According to PBE+D3(BJ), tin zinc oxide (Sn₃ZnO₄) (Pmm2, no. 25) (ordering with Pmm2 symmetry, 45% of pairs unlike) has an energy relative to the Pmm2 order with 35% unlike pairs of -0.001 meV/atom.